Computed values

| Formula | System | Method | Remark | Stable charge with the Fermi level at the VBM of Ge [e] | Stable charge with the Fermi level at the CBM of Ge [e] |
|---|---|---|---|---|---|
| regular Ge-Ge bond with added N near the interface of GeO2 on Ge(001) | in the germanium, 1.1 Å away from interface 1 | TASK | one site in one model; shallow levels aren't counted; the defect moves or rebonds away from this site; a nearby site is lower; a lower state of another sort isn't counted; includes a wider rearrangement of the stack | 1 | -1 |